compound  space group  system  method  remark  result
Mg3Au2Ag2  R-3m  (0001) surface, 20.1 Å film  HISS  doubtful  work function 3.80 eV
(100) Ca₄Sb₂N surface  I4/mmm  9.5 Å film  PBEsol  -  theoretical band gap 0.00 eV
(11-20) NbRuGe surface  P-6m2  10.6 Å film  PBEsol  -  density of states within about 0.2 eV of the Fermi level 0.804 states/eV per atom
(001) CoCr₂Se₄ surface  C2/m  5.4 Å film  PBEsol  -  distance between the film's outermost nuclei 4.263 Å
CaSb₂F₁₂  C2  two-dimensional structure, 1 layer  HSEsol  -  theoretical band gap 7.42 eV
Be₆Mn₈Si₆O₂₄SeS  P23  -  HISS  not the ground state; doubtful  hole mass (harmonic mean over directions) 6.189 m_e
WMoCr  P3m1  neutral W vacancy (14-fold site), 36-atom cell, from the pure elements  r2SCAN+rVV10  doubtful: it includes the strain energy of another functional's geometry  defect formation energy 4.01 eV
Zr₂Ge  -  slab model of the (100) surface, about 10 Å thick, with Ti for the outermost Zr  HISS  -  net moment 0.40 μB per atom
betaII-Li₂FeSiO₄  -  Sb_Fe, 1 in 4  r2SCAN0  doubtful: the moment doesn't fit the electron count, so bands are partly filled on this k-mesh  theoretical widest gap near the Fermi level 3.918 eV; theoretical gap between filled and empty levels 0.000 eV; net spin moment of the cell 11.25 μB; largest spin moment on one atom 3.519 μB
Ta₂W₂S₃Se₅  Pm  Va_W× (next to 1 S and 5 Se), 24-atom cell  r2SCAN+D3(BJ)  -  density of states within about 0.4 eV of the Fermi level 0.453 states/eV per atom
(100) TiCrN surface  P4/nmm  4.4 Å film  MS1  doubtful  work function 3.59 eV
TaMo₆  I4/mmm  -  HISS  -  theoretical band gap 0.00 eV
LaYNi2Ge4  Amm2  -  r2SCAN+rVV10  -  theoretical band gap 0.00 eV
Mg₂Ge₂SbAs₂P  C2  -  HSE06  -  volume 25.4 Å³ per atom
(11-20) Ga₂Al₃PAs₄ surface  R3m  8.0 Å film  HSE06  -  electron affinity 3.98 eV
Zr₅Sn₃  P6₃/mcm  Al_Sn, 1 in 12  PET-MAD-S 1.6 (machine-learned potential)  -  substitution energy 0.55 eV
ZrRhP  Pnma  Fe_Rh, 1 in 8  LDA  doubtful: it includes the strain energy of another functional's geometry  substitution energy 0.56 eV
Sc4Sb3Se  Pmm2  S substituting for Se, 1 in 4  LDA  doubtful: it includes the strain energy of another functional's geometry  substitution energy -0.33 eV
(001) NaCl-type AmP surface  -  11.3 Å film  PBEsol+SOC  -  density of states within about 0.2 eV of the Fermi level 1.916 states/eV per atom; largest spin moment on one atom 5.764 μB; largest orbital moment on one atom, in size 1.196 μB
ZrV₃Ni₈Ga₄  Pm-3m  -  PET-OMat-S (machine-learned potential)  -  volume 12.7 Å³ per atom
La₂Ni₉Si  Cmmm  Va_La×, 36-atom cell  r2SCAN  -  mean outward shift of the defect site's first shell of neighbours -0.076 Å; largest shift of a host atom 0.255 Å
AgCu₄  I4/mmm  -  LDA  -  density of states within about 0.4 eV of the Fermi level 0.280 states/eV per atom
InSe₂  C2/m  two-dimensional structure, 2 layers  PET-OMat-S+D3(BJ) (machine-learned potential)  -  cleavage energy 0.38 J/m²
La4AlInO  I4mm  -  r2SCAN+D3(BJ)  -  volume 29.3 Å³ per atom
(111) NbMo surface  Fd-3m  11.1 Å film  optPBE-vdW  doubtful: it includes the strain energy of another functional's geometry  surface energy 2.91 J/m²
Hf3Nb4C2N5  Cm  -  HSEsol  -  density of states within about 0.4 eV of the Fermi level 0.263 states/eV per atom
TiRu3RhAl3  P4mm  -  r2SCAN-L  doubtful: it includes the strain energy of another functional's geometry  energy of formation -0.80 eV per atom
SrAuO₂  C2/m  -  HSE06  -  theoretical widest gap near the Fermi level 2.927 eV; theoretical gap between filled and empty levels 2.927 eV
YZr₅N₆  C2/m  -  PBEsol  -  elastic Debye temperature 678.3 K
TaSn₃Se₈  P-3m1  -  rev-vdW-DF2  -  density of states within about 0.4 eV of the Fermi level 0.235 states/eV per atom
(110) Sc₄TiIr₅ surface  P4/mmm  6.5 Å film  HSE06  -  theoretical band gap 0.00 eV
Nb5Al3  I4/mcm  (101) surface, 11.3 Å film  r2SCAN+D3(BJ)-ATM  -  work function 4.09 eV